Computed values

When lithium zinc vanadate [Cmcm] is calculated with DFT (r2SCAN), the volume is 11 Å³ per atom.

We ran DFT (r2SCAN) on pseudo-scheelite caesium perrhenate and found that its volume is 21 Å³ per atom.

We ran r2SCAN+rVV10 on S2 Sb2 Te1 [P2₁/c] and found that its volume is 29 Å³ per atom.

We ran hybrid DFT (HSE06) on monoclinic fergusonite lutetium orthoniobate and found that its volume is 12 Å³ per atom.